First-principles data

At the r²SCAN level, Sc<sub>2</sub>B<sub>2</sub>Cl [P6<sub>3</sub>/mmc] shows a density of 3.73 g/cm³, an energy above competing phases of 50 meV/atom, a cohesive energy of 5.56 eV/atom and a states at Fermi level of 0.32 per eV per atom. According to r2SCAN+U, MgAs2O4 [P42/mbc] has a density of 4.04 g/cm³. At the r²SCAN level, Mg3Zr4N7 [I4/mmm] shows a density of 5.55 g/cm³, an energy above competing phases of 25 meV/atom, a cohesive energy of 6.03 eV/atom and a states at Fermi level of 0.10 per eV per atom. According to r²SCAN, Re<sub>2</sub>FeNi<sub>12</sub>Ir<sub>8</sub>B<sub>6</sub> [Fm-3m] has a density of 14.01 g/cm³, an energy above competing phases of 36 meV/atom, a cohesive energy of 6.06 eV/atom and a states at Fermi level of 0.51 per eV per atom. At the r2SCAN+rVV10 level, Sn<sub>3</sub>O<sub>2</sub>F<sub>2</sub> [Cmc2<sub>1</sub>] shows a density of 5.86 g/cm³, an energy above competing phases of 36 meV/atom and a cohesive energy of 4.40 eV/atom. According to r²SCAN, anti-Ruddlesden–Popper Ca<sub>4</sub>As<sub>2</sub>O has a density of 3.42 g/cm³, an energy above competing phases of -51 meV/atom and a cohesive energy of 4.37 eV/atom. According to r²SCAN, ScZr2Ge3 [Cmcm] has a density of 6.54 g/cm³, an energy above competing phases of 5 meV/atom, a cohesive energy of 5.38 eV/atom and a states at Fermi level of 0.36 per eV per atom. At the r²SCAN level, B2 VFe shows a density of 7.01 g/cm³, a cohesive energy of 4.72 eV/atom and a states at Fermi level of 0.814 per eV per atom.